Computed values

| Formula | Symmetry | System | Theory | Remark | Result |
|---|---|---|---|---|---|
| C1 N2 Nb3 | Amm2 | - | DFT-LDA | doubtful: it includes the strain energy of another functional's geometry | heat of formation -1.14 eV/atom |
| Cd1 Se1 Sn2 Te2 | P3m1 | P on the Se site (PSe), site fraction 1/4 | GGA-PBEsol | - | substitution energy 1.15 eV |